DFT results

formula	system	theory	remark	result
m-HfO₂ (010) slab in vacuum (P21/c, 6 cation layers)	clean film held at +3% biaxial lattice strain	r²SCAN+rVV10	not checked against measurements	cation layer 1 effective coordination number (layers numbered from the surface, mean of top and bottom) 5.2; cation layer 2 effective coordination number (layers numbered from the surface, mean of top and bottom) 6.5; cation layer 3 effective coordination number (layers numbered from the surface, mean of top and bottom) 6.5
freestanding Hf₀.₅Zr₀.₅O₂ membrane with (001) faces and 6 cation layers, derived from the tetragonal P42/nmc polymorph	indexing cell: 3.6 × 3.6 × 5.2 Å, cation order: alternating Hf/Zr planes, surface cell: 1×2, adsorbates: none	r²SCAN+rVV10	not checked against measurements; it may have no barrier to the lower form; only metastable	cation layer 1 effective coordination number (layers numbered from the surface, mean of top and bottom) 4.7; cation layer 2 effective coordination number (layers numbered from the surface, mean of top and bottom) 5.8; cation layer 3 effective coordination number (layers numbered from the surface, mean of top and bottom) 6.2
slab model of the orthorhombic Pca21 ZrO₂ (010) surface (free-standing, 12 cation layers)	polar along c, both faces bare	r²SCAN+rVV10	not checked against measurements	cation layer 1 effective coordination number (layers numbered from the surface, mean of top and bottom) 5.4; cation layer 2 effective coordination number (layers numbered from the surface, mean of top and bottom) 6.8; cation layer 3 effective coordination number (layers numbered from the surface, mean of top and bottom) 6.8; cation layer 4 effective coordination number (layers numbered from the surface, mean of top and bottom) 6.8; cation layer 5 effective coordination number (layers numbered from the surface, mean of top and bottom) 6.8; cation layer 6 effective coordination number (layers numbered from the surface, mean of top and bottom) 6.8